Calculated properties

[Ru(C3H3O4)(H2O)4]+ (solvent: water), octahedral, singlet, ligand bound by 2 carboxyl O, protonated at carboxyl O; ligand, in any protonation state: malonate by B3LYP-D4/C-PCM with no outer waters -> shortest Ru–O(carboxyl) bond length 2.071 angstrom, longest Ru–O(carboxyl) bond length 2.080 angstrom, d_min(Ru–OH2) 2.138 angstrom, max. ruthenium–water bond length r(Ru–O_w) 2.163 angstrom
polar orthorhombic (Pca21) Hf0.5Zr0.5O2 with Tm on 12.5% of the cation sites and compensating vacancies on 3.12% of the O sites, stress-free, one quasi-random Hf14Zr14Tm4O62 cell by DFT-r2SCAN (remark: not checked against measurements) -> lattice parameter a 5.266 angstrom, lattice parameter b 5.084 angstrom, c-axis length 5.132 angstrom
wet-etch acid hydrolysis of the Si-C bond of Si(OH)3-C2H5 by H3O⁺ in water (cluster model of a low-κ film as made or after plasma), microsolvated by 3 additional H2O, c(etchant) = 1 mol/L, dissociative path by ωB97M-V/SMD//B3LYP-D4 (remark: this method missed its lab check; probably too high, as the hydronium must stay beside the bond) -> electronic energy of the entrance-channel complex relative to the separated-reactant asymptote -41.0 kJ/mol, electronic energy of the first transition state relative to the separated reactants (Si-C breaks and H transfer) 111.8 kJ/mol, electronic energy of the intermediate relative to the separated reactants (with the bond broken and nothing in its place) 76.9 kJ/mol, E_el(product complex) − E_el(separated reactants) -120.2 kJ/mol
the gas-phase protolysis Hf(CH3O)4 + HBr → Hf(CH3O)3Br + CH3OH by r2SCAN-D4 on a saddle from the learned potential OrbMol-v2 (remark: not checked against measurements; DFT didn't confirm this saddle) -> E_el(TS) − ΣE_el(isolated reactants) for the singlet path -36.7 kJ/mol
BP (F-43m) with Be on 6.25% of the B sites (2.7×10²¹ cm⁻³), periodic array of neutral dopants, at the undoped r2SCAN lattice, no spin-orbit coupling by HSE06 on r2SCAN geometries (remark: this method missed its lab check) -> calculated change in E_g with doping (host-like valence edge to host-like conduction edge) -0.186 eV
gaseous TiF4(thf), name: tetrafluoro(tetrahydrofuran)titanium by G0W0@ωB97X-D3(BJ)//ωB97X-D3(BJ) (remark: not checked against measurements) -> BE of occupied level 7 (levels counted from the highest, degeneracies grouped) 14.9 eV, BE of occupied level 8 (levels counted from the highest, degeneracies grouped) 15.1 eV, BE of occupied level 9 (levels counted from the highest, degeneracies grouped) 15.3 eV, BE of occupied level 10 (levels counted from the highest, degeneracies grouped) 15.5 eV, BE of occupied level 11 (levels counted from the highest, degeneracies grouped) 15.9 eV, BE of occupied level 12 (levels counted from the highest, degeneracies grouped) 15.9 eV
molybdenum phosphide (MoP) [No. 187], vacancy-assisted Bi migration, substituting for Mo, as a complex with a vacant Mo site by PBEsol on r2SCAN geometries (remark: the same calculation in r2SCAN missed its lab check; a structure wasn't relaxed in its final electronic state; a saddle isn't fully relaxed; an upper bound) -> activation energy of diffusion at a fixed vacancy concentration 3.65 eV
bare MgO(100), ordered monolayer of the amine C8H19N (R-NH2 → RNH2*, R = octyl), 4.55 molecules per nm², 2 per cell by r2SCAN+rVV10 on rev-vdW-DF2 geometries (remark: this kind of calculation missed its lab check; such changes were mostly too negative) -> ΔWF upon coating (vacuum-level offset, band bending not included) -1.53 eV
Tb-substituted polar orthorhombic Hf0.5Zr0.5O2 with Tb on 12.5% of cation sites and 3.12% of the O sites vacant to compensate it, zero pressure, one Hf14Zr14Tb4O62 SQS by r2SCAN+rVV10 -> mean bond length around O 2.146 angstrom
monoclinic zirconia, O self-interstitial next to a Ti-on-Zr substitution, charge +1, spin 1/2, about C1 symmetry, nucleus: Zr with 8 O at 2.05 to 2.78 Å, 2.78 Å from the atom with the most spin by r2SCAN on HSE06 geometries (remark: the isotropic part is numerically unsure by about 3 MHz; the isotropic part lacks core polarization; in a test radical the isotropic part was over 25% off the all-electron value) -> isotropic ⁹¹Zr HFCC -3.43 MHz
α-Al2O3 [R-3c], C on O's site next to Y on Al's site, charge 0, spin 1, about C1 symmetry, nucleus: O with 4 Al at 1.85 to 1.99 Å, 2.63 Å from the atom with the most spin by DFT-HSE06 -> oxygen-17 hyperfine interaction tensor eigenvalue closest to zero -6.67 MHz, principal component of A(¹⁷O) with the second-largest magnitude -6.88 MHz, principal component of A(¹⁷O) with the largest absolute value -19.3 MHz, core spin-polarisation contribution to A_iso(¹⁷O) 3.13 MHz
gallium arsenide (GaAs), N-on-As substitution next to antisite Ga on the As sublattice, charge -1, spin 1/2, about C1 symmetry, nucleus: Ga with 1 N at 2.07 Å, 1 Ga at 2.43 Å and 2 As at 2.56 to 2.59 Å, 2.43 Å from the atom with the most spin by PBEsol on HSE06 geometries -> Voronoi spin population of the atom 0.029 electrons
bare Ta(110), ordered monolayer of the alkyne C12H5F17 (R-C≡CH → RCC* + ½ H2, R = 1H,1H,2H,2H-perfluorodecyl), 3.72 molecules per nm², 2 per cell by r2SCAN+rVV10 on rev-vdW-DF2 geometries (remark: this kind of calculation missed its lab check; such changes were mostly too negative) -> work function shift relative to the uncoated surface 0.72 eV
In-Ga-Zn oxide (amorphous, 5:1:3 metal atomic ratio), Zn atom (bonded to 4 O; 2.47 Å from the defect) at interstitial H (charge +1; as a hydroxyl; nearest metals Zn at 2.4 Å, Zn at 2.5 Å, Zn at 2.5 Å, In at 2.6 Å and In at 2.7 Å) by HSE06 on r2SCAN geometries (remark: such values missed their lab check; a learned potential made the glass; the structure isn't a minimum in HSE06; includes a lasting rearrangement of the glass) -> electric quadrupole interaction constant C_Q(⁶⁷Zn) 25.3 MHz
reaction CHCHCCH* + O* → CHCCHC* + OH* on the Ir(100) surface by rev-vdW-DF2 (remark: not checked against measurements) -> surface reaction energy ΔE, each adsorbate in its own cell 0.15 eV
gas-phase ligand exchange Rh(Me-amd)(CO)2 + GeH4 → RhH(CO)2 + GeH3N(C(CH3)(NCH3))(CH3), Me-amd: N,N'-dimethylacetamidinate by ωB97X-D3(BJ) -> d(Rh-N) for the reacting bond of reactant 1 2.07 angstrom, MBO of the reacting Rh–N bond in reactant 1 0.93, Rh partial charge in the first reactant (Hirshfeld scheme) 0.22 e, R_Ge–H (reacting bond in reactant 2) 1.53 angstrom, Mayer bond order of the reacting Ge-H bond in the second reactant 0.96, Ge Hirshfeld charge (reactant 2) 0.24 e
clean GaAs (110), reaction Te (adatom) + As (top layer) → Te (top layer) + As (adatom) (an adatom's exchange into the top layer), in-plane supercell area 1.35 nm² by r2SCAN+rVV10 (remark: not checked against measurements) -> energy of reaction 0.27 eV
vitreous La2Si2O7, reaction La-O + HBr → La-Br + H-O of one molecule with one La-O bond, single 2.41 Å bond chosen for low E_TS, 7 O around the attacked La, 1 Si and 2 La around the leaving O, whose other bonds make 97° and 121° with this one by PBE0-D3(BJ) on r2SCAN+rVV10 geometries (remark: the same calculation in r2SCAN+rVV10 missed its lab check on reaction energies; a learned potential made the glass; other bonds change too; the search is unsure in glasses with a metal; the molecule falls apart with no barrier; the attacked bond doesn't fully break) -> reaction energy relative to the gas-phase molecule and the pristine glass (negative = exothermic) -1.53 eV
interstitial H near the interface of SiO2 on relaxed Si0.75Ge0.25(001), 8.6 Å into Si0.75Ge0.25 from interface 1, Si coordination 2 (charge +1) and 1 (charge -1) by DFT-HSE06 (remark: one site in one model; its depth differs with its charge) -> total spin magnetization in charge state -1 0.00 μB, d(H–Si), shortest bond of the H atom, q = -1 1.666 angstrom, IAO atomic charge of H for the defect in charge state -1 -0.22 e
Sb impurity at the (10-12) symmetric tilt boundary with [1-210] tilt axis in hexagonal close-packed Ru, Ru-site substitution at the site of greatest compression, GB area per solute 0.69 nm² by DFT-r2SCAN (remark: this method missed its lab check) -> energy change on moving the solute from a substitutional site in bulk Ru to the segregation site -0.27 eV
beta-Ga2O3 [C2/m], Sr on Ga's site, charge +2, spin 3/2, on the Ga site with 6 O at a mean 2.00 Å, about Cs symmetry, nucleus: Ga with 4 O at 1.83 to 1.92 Å, 4.67 Å from the atom with the most spin, mean of 2 alike by DFT-HSE06 (remark: a lower, rearranged state exists; a state with opposed spins is lower; the ground state is unsure; the isotropic part lacks core polarization) -> isotropic hyperfine parameter a(⁶⁹Ga) -15.9 MHz, b(⁶⁹Ga) (axial hf term, A∥ = a + 2b) 0.22 MHz
the aqueous equilibrium [Ga(C5H7O2)(H2O)4]²⁺ + C5H7O2⁻ ⇌ [Ga(C5H7O2)2(H2O)2]⁺ + 2 H2O, ligand, in any protonation state: acetylacetonate by ωB97M-V/C-PCM//B3LYP-D4 with no outer waters (remark: the same calculation in ωB97M-V/SMD missed its lab check) -> log stability constant (log₁₀ K) at 25 °C 27.8
an extra Ge atom in amorphous In2O3, Fermi level at mid-gap by PBEsol on r2SCAN geometries (remark: not checked against measurements; a learned potential made the glass; the cell was lower at charge +3, which isn't counted) -> ground-state charge state 4 e
β-Si3N4(0001) with 6.0 NH2 and 6.0 NH per nm², band of the antisymmetric N-H stretch of NH2 bonded to Si (one mode per cell) at the reacting site before the step N-HfCl3* + N2H4 → N-HfCl2(NHNH2)* + HCl (earlier: HfCl4 binds at N-H and loses Cl as HCl), 1.5 nm² cell by r2SCAN+rVV10 (remark: such values missed their lab check in r2SCAN+rVV10) -> harmonic vibrational frequency 3641 cm^-1, anharmonic wavenumber estimated from a Morse potential 3483 cm^-1, harmonic wavenumber ν̃ of the deuterated analogue (D instead of H) 2684 cm^-1
aluminum nitride (AlN), vacant Al site next to a S-on-N substitution, total magnetic moment 3 μB for q = +1 and 2 μB for q = 0 by HISS (remark: the spin is unsure; such values missed their lab check) -> spectral width of the emission at T = 0 K (e⁻ capture, initial q = +1) 0.59 eV, FWHM at 0 K of the luminescence from hole capture by a centre of charge 0 0.61 eV
gaseous Nb(SiH3)Cl4, name: tetrachloro(silyl)niobium by binary-encounter-Bethe (BEB) theory on G0W0 levels//ωB97X-D3(BJ) (remark: not checked against measurements) -> electron-impact TICS at 10 eV 0.0658 Å², electron-impact TICS at 12 eV 0.501 Å², electron-impact TICS at 15 eV 3.52 Å², electron-impact TICS at 20 eV 9.47 Å², electron-impact TICS at 30 eV 16.9 Å², electron-impact TICS at 50 eV 22.2 Å²
boron carbide (B4C) [No. 8], Ag at an interstitial site by r2SCAN with HSE06 band edges (remark: a lower state may be missing; less sure for a partly filled d or f shell; the host's gap may be too narrow) -> (1+/1-) defect level above the top of the valence band 2.73 eV, (1+/1-) defect level below the bottom of the conduction band 1.07 eV
intermetallic Al2Lu [No. 227], vacant Al site next to O at an interstitial site by DFT-r2SCAN -> ΔV_rel, 192-site supercell 4.3 Å³, d_min(defect–Al) 1.81 angstrom, O defect to vacant-site-center distance 1.74 angstrom
pristine NiAl(110) after an uptake of 8.7 Cl atoms nm⁻², recoil ejection of Cl from the surface, kick along the outward normal to the Cl atom, which has 1 Cl-Ni and 2 Cl-Al bonds to the surface and is outermost, 0.92 nm² cell at 0 K by r2SCAN molecular dynamics (remark: not checked against measurements; the fragment may still share charge with the slab where its flight was stopped) -> minimum recoil kinetic energy needed to escape the surface 3.74 eV, threshold recoil energy normalized to the frozen-atom removal energy 1.04
H3PO4-facilitated water attack on cluster-modeled SiGe (Si(GeH3)2(OH)-GeH3) with Si-Ge bond rupture in an aqueous medium, microsolvated by 3 additional H2O, c(etchant) = 1 mol/L, direct path without an adduct by LC-ωPBE-D3(BJ)/SMD//B3LYP-D4 (remark: this method missed its lab check; ωB97M-V's barriers for Ge and SiGe are far above those from measured etch rates) -> activation free energy at 25 °C (largest rise from the reactants or any earlier minimum) 111.1 kJ/mol, log10 of the Eyring rate constant per bond (s⁻¹) at 25 °C and 1 M etchant -6.7
Ni3Al [Pm-3m], interstitial He, most stable site, He next to 6 Ni, He taken from He gas by DFT-r2SCAN (remark: not checked against measurements; run without spin, though r2SCAN would give the crystal moments) -> dissolution energy neglecting zero-point vibrations 4.32 eV, ZPE-corrected solution energy 4.38 eV
chlorinated monoclinic HfO2(-111), with 2.3 terminal Cl and 6.9 bridging Cl per nm², one impact of a neutral 15 eV Ar atom, incident along the normal, aimed at a point 0.1 Å from the highest Hf atom, on a line that passes 0.10 Å from Hf at the top and 1.27 Å from O 1.5 Å below the top, slab at 0 K, depths below the host's highest atom, negative above it by r2SCAN molecular dynamics (remark: one trajectory, not a mean) -> depth coordinate of the projectile at time 1.3 fs -4.79 angstrom, depth coordinate of the projectile at time 8.9 fs -4.14 angstrom, depth coordinate of the projectile at time 16.6 fs -3.49 angstrom, depth coordinate of the projectile at time 24.3 fs -2.86 angstrom, depth coordinate of the projectile at time 34.3 fs -2.16 angstrom, depth coordinate of the projectile at time 44.2 fs -1.75 angstrom